Calculated properties

crystal  symmetry  system  functional  remark  result
clean MgO(100)  -  ordered monolayer of the amine C12H27N (R-NH2 → RNH2*, R = dodecyl), 3.79 molecules per nm², 1 per cell  r2SCAN+rVV10 on rev-vdW-DF2 geometries  not checked against measurements  grafting energy per molecule from the vapour onto the ungrafted surface (favourable when negative) -1.67 eV
α-cristobalite SiO2(101) with 4.9 single silanols per nm²  -  band of the scissor of NH2 bonded to Mo (one mode per cell) at the reacting site after the step O-MoOCl3* + NH3 → O-MoOCl2(NH2)* + HCl (earlier: MoOCl4 binds at O-H and loses Cl as HCl), 1.6 nm² cell  r2SCAN+rVV10  such values missed their lab check in r2SCAN+rVV10; the product may have lower forms  harmonic vibrational wavenumber ν̃ 1524 1/cm; harmonic vibrational frequency upon H-to-D isotopic substitution 1140 1/cm
gaseous InF3(py)  -  name: trifluoro(pyridine)indium  binary-encounter-Bethe (BEB) theory on G0W0 levels//ωB97X-D3(BJ)  not checked against measurements  electron-impact ionization rate constant (Maxwellian EEDF, T_e = 2 eV) 1.8e-16 m³/s; electron-impact ionization rate constant (Maxwellian EEDF, T_e = 3 eV) 2e-15 m³/s; electron-impact ionization rate constant (Maxwellian EEDF, T_e = 5 eV) 1.7e-14 m³/s; electron-impact ionization rate constant (Maxwellian EEDF, T_e = 10 eV) 1.1e-13 m³/s
diffusion of the pair of substitutional S and a vacancy on Al sites along the Σ5 (310)[001] symmetric tilt grain boundary in CsCl-type RuAl  -  -  RPBE  not checked against measurements; the defect's lowest form includes an antisite, and might come apart; not relaxed in its magnetic state; a lower path may exist  lowest-direction migration energy relative to bulk -1.26 eV; migration barrier in the easiest direction minus the bulk's, plus the segregation energy -3.53 eV
amorphous In-Ga-Zn oxide (In:Ga:Zn = 2:2:1)  -  mean spectrum of 8 random O atoms, defect-free, quenched sample 7, 1 eV broadening, energy scale calibrated to ZnO's measured peak  LAK with a full core hole on r2SCAN geometries  not checked against measurements; a learned potential made the glass  O K-edge σ_abs at peak 1 of 2 1.01 Mb; absolute height of the 2nd of 2 peaks in the oxygen K-edge absorption spectrum 0.77 Mb
isolated Cr adatom on single-layer MoTe₂  -  -  r2SCAN+rVV10  this method missed its lab check on barriers; the program warned about an electronic state  hopping diffusion barrier E_hop along the lowest-barrier direction 0.230 eV
hydroxylated α-Al2O3(0001), with 15.3 bridging OH per nm²  -  Si atom (in Cl4Si2; bonded to Cl and Si, and to 2 O of the surface) of the adsorbed product of the step O-H* + O-Si(SiCl3)Cl2* → (O)2Si(SiCl3)Cl* + HCl (earlier: Si2Cl6 binds at O-H and loses Cl as HCl; SiCl3 = trichlorosilyl), coverage 0.73 per nm²  r2SCAN ΔSCF on r2SCAN+rVV10 geometries  not checked against measurements; the product may have lower forms  Si 2p3/2 BE shift (reference: Si attached to Si and 3 Cl in Si₂Cl₆ vapor) -3.04 eV; initial-state Si 2p3/2 CLS vs. Si with 3 Cl and one Si as nearest neighbors in Si₂Cl₆ vapor -2.35 eV; core-hole screening contribution to the Si 2p3/2 binding energy shift with respect to Si bound to 3 Cl and another Si in gaseous Si₂Cl₆ -0.69 eV
amorphous In-Ga mixed oxide with a molar In-to-Ga ratio of 1:5  -  Ga atom (bonded to 6 O; 3.16 Å from the defect) at interstitial H (charge -1; as H on metal; nearest metals Ga at 1.5 Å, In at 2.2 Å, Ga at 2.7 Å, Ga at 3.1 Å and Ga at 3.2 Å)  HSE06 on r2SCAN geometries  such values missed their lab check; a learned potential made the glass; usually not the lowest form at this charge  C_Q(⁷¹Ga) -14.9 MHz
gaseous HfI3  -  10 Pa in 100 Pa of N2  unimolecular rate theory on ωB97M-V//PBE0-D3(BJ)  this method missed its lab check on main-group rates; spin-contaminated  decadic logarithm of the maximum total rate coefficient for single-step unimolecular decomposition in s⁻¹ at 100 °C -31.5; decadic logarithm of the maximum total rate coefficient for single-step unimolecular decomposition in s⁻¹ at 200 °C -22.2; decadic logarithm of the maximum total rate coefficient for single-step unimolecular decomposition in s⁻¹ at 300 °C -16.3; decadic logarithm of the maximum total rate coefficient for single-step unimolecular decomposition in s⁻¹ at 400 °C -12.2
IrSi  Pnma  Pt migration by the interstitial mechanism, axes b < a < c  PBEsol on r2SCAN geometries  not checked against measurements  migration barrier E_m (∥ [010]) 1.48 eV; migration barrier in all three dimensions 2.43 eV; formation energy of the highest transition state for Pt migration, referenced to bulk Pt 3.32 eV; energy cost of the true interstitial over the most stable form, where it replaces a host atom on its site 0.46 eV; activation energy for migration as a true interstitial, with no stop on a host atom's site 1.50 eV
amorphous 3:1:1 indium-gallium-zinc oxide  -  Ga atom (bonded to 4 O; 3.13 Å from the defect) at interstitial H (charge -1; as a hydroxyl; nearest metals Ga at 2.4 Å, Zn at 2.5 Å, In at 2.6 Å, In at 2.8 Å and In at 2.9 Å)  r2SCAN  not checked against measurements; a learned potential made the glass; it may ionize in a larger cell; metals trap two of the electrons, and in HSE06 such forms are almost never as stable as charge +1; includes a lasting rearrangement of the glass; without the cell's charged background, about 0.2 eV higher per unit of positive charge; with the core hole its sign may differ  Ga 1s binding energy shift in the initial-state approximation, relative to the Ga mean in the pristine film -0.08 eV; initial-state Ga 1s core-level binding energy shift relative to the same atom in the defect-free structure 0.04 eV
amorphous Ga-Zn mixed oxide with a molar Ga-to-Zn ratio of 5:1  -  O atom (bonded to 3 Ga; 2.52 Å from the defect) at interstitial H (charge -1; as a hydroxyl; nearest metals Zn at 2.3 Å, Ga at 2.3 Å, Ga at 2.4 Å, Ga at 2.7 Å and Ga at 3.0 Å)  LAK on r2SCAN geometries  such values missed their lab check; a learned potential made the glass; metals trap two of the electrons; includes a lasting rearrangement of the glass  NQCC C_Q for ¹⁷O 5.27 MHz
amorphous In-Ga mixed oxide with a molar In-to-Ga ratio of 2:1  -  O atom (bonded to 2 In and 1 Ga; to 2 In and 2 Ga without the defect; 3.00 Å from the defect) at two interstitial H from a split H2 (charge 0; as one H on metal and a hydroxyl; the metals nearest to either H are In at 1.8 Å, Ga at 2.6 Å, In at 2.7 Å, In at 2.7 Å and In at 2.8 Å)  LAK on r2SCAN geometries  such values missed their lab check; a learned potential made the glass; the sign means little, as η is near 1  NQCC C_Q for ¹⁷O 3.69 MHz
lone Ga ad-atom on Al(100)  -  -  transition-state theory on r2SCAN+rVV10  this method missed its lab check on barriers  jump rate per path along the easiest diffusion direction at 25 °C 8000 s⁻¹; jump rate per path along the easiest diffusion direction at 100 °C 450000 s⁻¹; jump rate per path along the easiest diffusion direction at 250 °C 4.5e+07 s⁻¹; jump rate per path along the easiest diffusion direction at 400 °C 5.7e+08 s⁻¹
cubic In₂O₃  -  substitutional carbon impurity at the oxygen site, net spin 1 μB at charge +5 and 0 μB at charge +4, in a metastable form at charge +4  HSE06  it has rearranged away from the named sites; one charge is never the lowest (negative U); the same atoms are lower as another defect; an unsure charge correction; the host also self-traps holes; such energies were too low in their lab check  classical (Franck-Condon) emission energy for radiative hole capture at charge +4 0.67 eV
wurtzite AlN  P63mc  O on N's site next to S on N's site, charge 0, C1 symmetry, atom: the defect's O, with 3 Al as neighbours  r2SCAN  -  ω_E (stiffest axis, all other atoms clamped) 679 1/cm; second-highest vibrational wavenumber from the single-atom partial Hessian (all other atoms frozen) 551 1/cm; Einstein wavenumber along the softest principal axis (all other atoms fixed) 296 1/cm
Ga₂O₃ in the amorphous state  -  O atom (bonded to 3 Ga; 2.95 Å from the defect) at interstitial H (charge -1; as H on metal; nearest metals Ga at 1.6 Å, Ga at 2.0 Å, Ga at 3.1 Å, Ga at 3.6 Å and Ga at 3.6 Å)  HSE06 on r2SCAN geometries  such values missed their lab check; a learned potential made the glass; usually not the lowest form at this charge  NQCC C_Q for ¹⁷O 5.10 MHz
amorphous 1:4:1 indium-gallium-zinc oxide  -  Ga atom (bonded to 4 O at 1.83 to 1.88 Å), defect-free, quenched sample 3  r2SCAN  such values missed their lab check; a learned potential made the glass  C_Q(⁷¹Ga) 26.8 MHz; η (EFG) 0.17
non-crystalline InGaZnO₄ carrying 6.9 OH per nm² of surface  -  surface O atom (bonded to Zn and 2 Ga, and to Zr of the adsorbate; 0.5 Å below the adsorbate-free surface's top heavy atom) beside the adsorbed product of the step O-H* + O-Zr(C5H5)(NMe2)2* → (O)2Zr(C5H5)(NMe2)* + HNMe2 (earlier: ZrCp(NMe2)3 binds at O-H and loses NMe2 as HNMe2), coverage 0.86 per nm²  r2SCAN+rVV10  one small patch, and a learned potential made the glass; the surface is metastable, as it has a lower form; the product may have lower forms  O-Zn bond distance 1.95 Å; O-Ga bond length (min) 1.97 Å; longest O–Ga bond 2.11 Å; O–Zr(ads) bond length 2.27 Å
a free-standing (011) film of 8 cation layers cut from polar orthorhombic (Pca21) Hf0.5Zr0.5O2  -  polar axis c, Hf and Zr in alternate planes, with 2 × (F⁻ added on the positive face and O replaced by F on the negative face) per 37 Å² cell  r2SCAN+rVV10  not checked against measurements; it may have no barrier to the lower form; only metastable  layer-averaged cation Bader charge (cation layer 7, numbered from the positive face of the polarisation) 2.68 e; layer-averaged cation Bader charge (cation layer 8, numbered from the positive face of the polarisation) 2.61 e
sinoite (Si₂N₂O)  -  substitutional nickel impurity at the silicon site, charge -2, spin 1, about C1 symmetry, nucleus: N with 2 Si at 1.64 to 1.65 Å and 1 Ni at 1.93 Å, 1.93 Å from the atom with the most spin  r2SCAN on HSE06 geometries  -  Voronoi spin population of the atom 0.052 electrons
gas-phase ligand exchange Rh(hfac)(CO)₂ + AlH(CH₃)₂ → RhH(CO)₂ + Al(hfac)(CH₃)₂  -  hfac: hexafluoroacetylacetonate  transition-state theory with Eckart tunneling on ωB97M-V//ωB97X-D3(BJ)  not checked against measurements; overstated, as the saddle lies below the reactants  log₁₀[k_∞(100 °C)/(cm³ molec⁻¹ s⁻¹)] -11.7; log₁₀[k_∞(200 °C)/(cm³ molec⁻¹ s⁻¹)] -12.5; log₁₀[k_∞(300 °C)/(cm³ molec⁻¹ s⁻¹)] -12.9; log₁₀[k_∞(400 °C)/(cm³ molec⁻¹ s⁻¹)] -13.2
amorphous In-Ga oxide (In:Ga = 1:1)  -  O atom (bonded to 2 In and 1 Ga; 2.98 Å from the defect) at interstitial H (charge -1; as H on metal; nearest metals In at 1.8 Å, Ga at 2.9 Å, Ga at 3.0 Å, Ga at 3.2 Å and Ga at 3.3 Å)  r2SCAN  such values missed their lab check; a learned potential made the glass; usually not the lowest form at this charge  NQCC C_Q for ¹⁷O 4.95 MHz; η (EFG) 0.69
W single adatom on one-layer WS₂, 1.5% biaxial stretch  -  -  transition-state theory on HSE06//r2SCAN+rVV10 with r2SCAN+rVV10's prefactor  the same calculation in r2SCAN+rVV10 missed its lab check on barriers; the adatom is metastable, as it's lower once it enters or rearranges the surface  jump rate per path along the easiest diffusion direction at 25 °C 6.6e+07 s⁻¹; jump rate per path along the easiest diffusion direction at 100 °C 6.4e+08 s⁻¹; jump rate per path along the easiest diffusion direction at 250 °C 8.5e+09 s⁻¹; jump rate per path along the easiest diffusion direction at 400 °C 3.6e+10 s⁻¹
polar orthorhombic (Pca21) Hf0.5Zr0.5O2 with Sc on 12.5% of the cation sites and W on 6.25% of the cation sites  -  stress-free, one quasi-random Hf13Zr13Sc4W2O64 cell  LDA  not checked against measurements  one third of the trace of the optical dielectric tensor 5.49
Ga₂S₂Se quintuple layer of α-In₂Se₃ type (S-Ga-Se-Ga-S from the top)  -  in a form with both metals fourfold, on the polar form's lattice  PBEsol  not checked against measurements  energy relative to the polar form 91.00 meV per 5-atom cell
gas-phase abstraction TaH3Cp2 + F → TaH2Cp2 + HF  -  -  PW6B95-D3(BJ)//ωB97X-D3(BJ)  the same calculation in ωB97M-V missed its lab check on transition metals' reaction enthalpies; strong spin-orbit coupling is left out  heat of reaction ΔH at 298 K -295.3 kJ/mol
S on N's site with added H near the interface of SiO2 on the polar faces of GaN  -  3.9 Å into the GaN from interface 1, the Ga face, (0001), of GaN against SiO2  TASK  one site in one model; the same calculation in HSE06 missed its lab check  defect transition level (+2/0) above E_V of GaN 2.18 eV
layered hexagonal (held flat) AlN with Mg on 12.5% of the cation sites and Hf on 12.5% of the cation sites, with the dopants filling whole columns along c  -  stress-free, Al36Mg6Hf6N48 cell  r2SCAN+rVV10  not checked against measurements  lattice parameter a 3.365 Å; unit-cell parameter c 4.293 Å
V_As near the HfO₂/InAs(001) interface (In-terminated InAs)  -  8.1 Å into the InAs from interface 1, the upper cation-terminated (001) face of InAs against HfO2, at a site bonded to 4 In  HSE06  one site in one model; this method missed its lab check  disproportionation energy U_eff for 2 D^q → D^(q+1) + D^(q−1), q = +2 -0.57 eV; disproportionation energy U_eff for 2 D^q → D^(q+1) + D^(q−1), q = +1 0.98 eV; disproportionation energy U_eff for 2 D^q → D^(q+1) + D^(q−1), q = 0 -0.19 eV; disproportionation energy U_eff for 2 D^q → D^(q+1) + D^(q−1), q = -1 0.61 eV
β-Si₃N₄(0001) (NH₂: 6.0 nm⁻², NH: 6.0 nm⁻²)  -  band of the rock of NH2 bonded to Si (mixed with the bend of CH bonded to two C and Ru; 2 modes per cell) at the reacting site after the step N-H* + Ru(EtCp)(dmpd) → N-Ru(EtCp)* + Hdmpd (dmpd = 2,4-dimethylpentadienyl), 1.5 nm² cell  r2SCAN+rVV10  the product may have lower forms  relative contribution of the named vibration to the band 73 %
O vacancy near the monoclinic-HfO₂(001)/amorphous-SiO₂ interface  -  0.8 Å into the monoclinic HfO2 from interface 2, total charge 0, reaction: among the atoms of the O vacancy + H2, a step that forms Hf-H  RPBE  one path at one site in one model; the start was held apart, and is no minimum; not checked against measurements  IS energy referenced to the separated reactants, neutral site and gas-phase H₂ 0.34 eV